First-principles data

calcium zinc gallium oxide (CaZnGa4O8) in F-43m by HSEsol → calculated Eg^dir 4.47 eV, ρ 5.64 g/cm3, ΔE vs. competing phases 57 meV per atom
GaTiF7 in Imma by HSE06 → calculated Eg^dir 6.49 eV
mercury beryllium telluride (HgBe3Te4) in P63mc by r2SCAN → calculated Eg^dir 1.34 eV
zirconium molybdenum oxide (ZrMoO5) in C2/c by HSE06 → calculated Eg^dir 3.62 eV
yttrium indium oxide (Y2In4O9) in P63cm by HSE06 → calculated Eg^dir 3.05 eV
LiBa2GaO4 in P3221 by HSE06 → calculated Eg^dir 5.04 eV
ZnRe2N4 in P63/mmc by HSE06 → calculated Eg^dir 2.70 eV, calculated band gap with SOC 0.96 eV
Lu7As3Se6 in P-31m by HSE06 → calculated Eg^dir 2.04 eV, calculated band gap with SOC 0.66 eV
magnesium beryllium sulfide (MgBe3S4) in Pmn21 by HSE06 → calculated Eg^dir 5.12 eV, ρ 2.31 g/cm3, ΔE vs. competing phases 53 meV per atom
ordered Hg0.75Cd0.25S in I-42m by HSE06 → calculated Eg^dir 0.82 eV
SnGeClF3 in P213 by HSE06 → calculated Eg^dir 4.81 eV, calculated band gap with SOC 4.73 eV
Gd2V2O2Se3 in P63/mmc by HSE06 → calculated Eg^dir 2.78 eV, calculated band gap with SOC 2.61 eV
erbium copper tungsten oxide (ErCuW2O8) in P2/c by HSE06 (remark: 4f levels left out) → calculated Eg^dir 2.28 eV
Cs2LiMgAsSe in C2/m by HSE06 → calculated Eg^dir 2.36 eV, calculated band gap with SOC 2.25 eV
ordered SrTe0.4S0.6 in R-3m by HSE06 → calculated Eg^dir 3.03 eV, calculated band gap with SOC 2.09 eV
Sr3SnSeS3 in Pmn21 by HSE06 → calculated Eg^dir 0.82 eV, calculated band gap with SOC 0.77 eV